Q: What does r²SCAN give for Au2Mg2La3Si4 (Immm, no. 71)?
A: The Im ε_inter at ħω = 0.5 eV is 21, the Im ε_inter at ħω = 0.75 eV is 22, the Im ε_inter at ħω = 1 eV is 17, the Im ε_inter at ħω = 1.25 eV is 20, the Im ε_inter at ħω = 1.5 eV is 20 and the Im ε_inter at ħω = 2 eV is 21.

Task: estimate the r2SCAN+rVV10 result for NbS2I2 (P-1, no. 2).
Answer: energy above the convex hull 0.0 meV/atom, cohesive energy per atom 3.95 eV/atom, density 4.73 g/cm³ and energy of formation including the spin-orbit interaction -0.770 eV/atom

Task: estimate the r²SCAN result for Ba3Ag4Zn4 (Immm).
Answer: Ba 5p electron count per atom (filled states) 6.0, normalized first moment of the occupied Ba 5p projected density of states about E_F -14.10 eV, Ag 4d electron count per atom (filled states) 9.9, normalized first moment of the occupied Ag 4d projected density of states about E_F -5.06 eV, Zn 3d electron count per atom (filled states) 10 and normalized first moment of the occupied Zn 3d projected density of states about E_F -7.51 eV

Q: What does r²SCAN give for Zn9Ti2Sc (R-3m, no. 166)?
A: The Sc magnetic moment is 0.08 Bohr magnetons and the Ti magnetic moment is 1.05 Bohr magnetons.

Task: estimate the r²SCAN result for Zn3Co3Mn2 (Pmmm, no. 47).
Answer: mean net atomic charge of Mn from Bader analysis 0.47 e, mean net atomic charge of Co from Bader analysis -0.22 e and mean net atomic charge of Zn from Bader analysis -0.10 e

Q: What does r²SCAN give for Co3Ca3N5 (P-1, no. 2)?
A: The shear modulus is 55.0 GPa, the elastic modulus is 143 GPa, the transverse contraction ratio is 0.30, the density is 4.33 g/cm³, the bulk modulus is 115 GPa and the universal anisotropy factor A_U is 0.47.

Task: estimate the r²SCAN result for RhZrP (Pnma, no. 62).
Answer: elastic stiffness C11 308 GPa, elastic stiffness C12 162 GPa, elastic stiffness C13 134 GPa, elastic stiffness C22 329 GPa, elastic stiffness C23 146 GPa and elastic stiffness C33 375 GPa

Q: What does r²SCAN give for BiDyNa2S4 (P2/m, no. 10)?
A: The formation energy from the elements is -1.51 eV/atom.

Q: What does r2SCAN+U give for Cu3HoPb2Sr2O8 (P4/mmm, no. 123)?
A: The Pb 6s electron count per atom (filled states) is 1.8, the Pb 6s-band center vs. VBM (occupied states) is -6.65 eV, the Pb 6p electron count per atom (filled states) is 1.2, the Pb 6p-band center vs. VBM (occupied states) is -3.29 eV, the Ho 5d electron count per atom (filled states) is 1.2 and the Ho 5d-band center vs. VBM (occupied states) is -3.83 eV.

Task: estimate the r2SCAN+rVV10 result for Cs2TlVSe4 (I-42m).
Answer: conduction-band effective mass 1.70 m_e

Q: What does r²SCAN give for TiZrGe (P-62m, no. 189)?
A: The reflectance dip wavelength is 480 nm and the reflectivity at the dip wavelength is 38 %.

Q: What does r²SCAN give for Mo3VNb (Cmcm, no. 63)?
A: The elastic stiffness C44 is 62.4 GPa, the elastic stiffness C55 is 138 GPa and the elastic stiffness C66 is 65.4 GPa.